At the DD-PBE0 on HSE06 geometries level, sulfur on the oxygen site in InGaZnO4 (P2/m) (Ga and Zn ordered in rows, charge +3, spin 1/2, on the O site with 3 In and 1 Zn at a mean 2.12 Å, about C1 symmetry, nucleus: Zn with 3 O at 1.85 to 1.99 Å and 1 S at 2.37 Å, 2.37 Å from the atom with the most spin) (remark: this charge is never the stable one) shows a net unpaired spin inside the atomic Voronoi polyhedron of 0.035 electrons. At the harmonic transition-state theory on optB88-vdW//rev-vdW-DF2 level, the reaction HCl* → Cl* + H* on Al-terminated θ-CuAl2(001) precovered with 5.5 Cl per nm² (periodic surface cell of 1.46 square nanometres) (remark: the same calculation in rev-vdW-DF2 missed its lab check on clean surfaces' barriers; an adsorbed state may be short-lived) shows a decadic logarithm of the forward rate coefficient in s⁻¹ at 200 °C of 8.7, a decadic logarithm of the forward rate coefficient in s⁻¹ at 300 °C of 9.2 and a decadic logarithm of the forward rate coefficient in s⁻¹ at 400 °C of 9.6. According to r²SCAN+rVV10, a loss peak (mostly the Si-H stretch of SiH bonded to three Si) in the infrared difference spectrum (after less before, reacting groups only, field normal to the surface, 20 cm-1 line width) of the step Si-H* + MoO2Cl2 → Si-MoO2Cl* + HCl on Si(100)-(2×1):H with one H bonded to each Si of every dimer (slab model with a cell area of 1.2 nm²) (remark: not checked against measurements; this method's intensities are noisy on Si and Ge, and weak ones by twofold or more; the product may have lower forms) has a loss of infrared intensity per cell, expressed as that of a single line of equal height of 36 km/mol. At the ωB97M-V//ωB97X-D3(BJ) level, gaseous HfF2(OH)2 (name: difluorodihydroxohafnium) shows an O(2p) character of the hole left by vertical ionisation of 94 % and an rms radius of the hole orbital for vertical ionization of 1.9 Å. According to optB88-vdW//rev-vdW-DF2, the loss of one H atom from adsorbed AlH2(CH2CHCH2) to the Al/Co-terminated CoAl(110) surface, leaving AlH(CH2CHCH2)* and H* (remark: this method puts whole depositions too far uphill) has a ΔrE for separately adsorbed species of -0.03 eV. At the r²SCAN+rVV10 level, an As atom (bonded to 3 H, and to Ir of the surface) of intact adsorbed AsH3 on Ir(111), with a quarter layer of O in fcc hollows (2×2) (coverage 0.98 per nm²) shows an arsenic–hydrogen bond length of 1.50 Å, a d(As–Ir_surf) of 2.38 Å and a vertical position with respect to the top non-H surface atom prior to adsorption of 1.2 Å. According to HSE06-D3//r²SCAN+rVV10, atomic O adsorbed on bare monoclinic ZrO2(-111) (coverage 0.75 per nm²) (remark: not checked against measurements) has a ΔE_ads (negative means binding) of -2.59 eV and an E(adsorbate/surface) − E(surface) − ½E(O2) of 0.13 eV. According to transition-state theory on rev-vdW-DF2//r²SCAN+rVV10, the reaction [C5HF6O2]* + RuO4 → [C5HF6O2]O2RuO2* at a full inhibitor layer of hexafluoroacetylacetone (enol) (bound by Hhfac + NH2* → C5HO2F6* + NH3; 1.7 per nm²), less one molecule per cell, on a-Si3N4 with an areal density of 4.3 per nm² for NH2 and 4.3 per nm² for NH (1.16 nm² supercell, gas pressure 10 Pa) (remark: not checked against measurements; its edge-sharing tetrahedra may be unusually reactive; one patch of a glass that a learned potential made; the slab has a lower form; with estimated vibrations) has an Arrhenius activation energy of the surface reaction starting from the adsorbed state at 250 °C of 0.63 eV, a log10 of the rate constant from the adsorbed state in s⁻¹ at 250 °C of 5.8, a common logarithm of the rate coefficient for the reverse process (per second) at 250 °C of 2.2 and a log10 of the site-normalised forward rate (s⁻¹) at 250 °C, reverse step neglected of -0.3. According to PBEsol on HSE06 geometries, an oxygen interstitial adjacent to an oxygen interstitial in α-quartz SiO2 (P3221) (charge +1, spin 1/2, about C2 symmetry, nucleus: O with 1 O at 1.16 Å, part of the defect and with the most spin, mean of 2 alike) has an isotropic ¹⁷O hyperfine constant A_iso of -11.6 MHz, a uniaxial hyperfine constant b of the oxygen-17 nucleus (A∥ = a + 2b) of -83.3 MHz, a CQ(¹⁷O) of 8.32 MHz and a net unpaired spin inside the atomic Voronoi polyhedron of 0.485 electrons. According to ωB97M-V//ωB97X-D3(BJ), the gas-phase dissociation ZnCl(NMe2) → Zn(NMe2) + Cl (remark: not checked against measurements) has a bond dissociation energy at 0 K of 4.62 eV. According to r²SCAN + transition-state theory with a kT/h prefactor, dangling bond on a silicon atom with two Si and one O nearest neighbors, in the vicinity of the interface of the Si(001)/SiO2/HfO2 stack (0.5 Å into the Si from interface 4, the lower (001) face of Si against SiO2, total charge 0, reaction: Si-H + H2S → Si-SH + H2) (remark: one path at one site in one model; the products have a lower arrangement; not checked against measurements) has a log10 of the reverse-reaction rate per second with zero-point vibrational energy correction, 125 °C of 0.4 and a log10 of the reverse-reaction rate per second with zero-point vibrational energy correction, 400 °C of 5.7. According to r²SCAN+rVV10, the reaction Mo(C6H6)2 → Mo(C6H6)* + C6H6 on Cu2O(100) with a bridging OH density of 5.6 nm⁻², as a model of the native oxide on Cu (1.43 nm² periodic slab model) (remark: an unconfirmed saddle; its electronic state is in doubt) has a Bader atomic charge of the O atom taking part in the reaction, at the transition state of -1.18 e and a Bader atomic charge of the Mo atom taking part in the reaction, at the transition state of 1.12 e. At the RPBE//rev-vdW-DF2 level, the reaction CH3C(CH)CH2* → CH3C(CH)CH* + H* on Al/Sc-terminated Al3Sc(111) shows an activation energy from the adsorbed reactant of 0.55 eV. According to transition-state theory on rev-vdW-DF2//r²SCAN+rVV10, the reaction O-H* + HfCl4 → O-HfCl3* + HCl on amorphous TiO2 surface with an OH density of 4.1 nm⁻² (1.46 nm² supercell, gas pressure 10 Pa) (remark: this method missed its lab check on sticking probabilities; one patch of a glass that a learned potential made; with estimated vibrations) has a log10 of the net rate per site in s⁻¹ at 150 °C, ignoring competing reactions of 4.2, a log10 of the net rate per site in s⁻¹ at 250 °C, ignoring competing reactions of 4.1, a log10 of the net rate per site in s⁻¹ at 350 °C, ignoring competing reactions of 4.1 and a log10 of the net rate per site in s⁻¹ at 450 °C, ignoring competing reactions of 4.0. According to PBE0-D3(BJ)/SMD//B3LYP-D4 with 12 explicit outer waters, the aqueous equilibrium [GeF(OH)3(H2O)] + HF ⇌ [GeF2(OH)2(H2O)2] (remark: not checked against measurements, and ωB97M-V/SMD's mean absolute error on binding constants is 1.8 log units) has a log10 equilibrium constant (25 °C) of -0.2. According to r²SCAN, interstitial hydrogen in AlAs (in the q = +1 charge state) (remark: such values missed their lab check, which had only other elements) has an Al 2p binding energy shift relative to defect-free bulk in the initial-state approximation (single atom 1.8 Å from the defect centre) of 0.80 eV, an initial-state chemical shift of the Al 2p binding energy with respect to the defect-free host, averaged over 3 atoms located 3.2 Å from the center of the defect of 0.37 eV and an Al 2p binding energy shift relative to defect-free bulk in the initial-state approximation (single atom 4.2 Å from the defect centre) of 0.34 eV.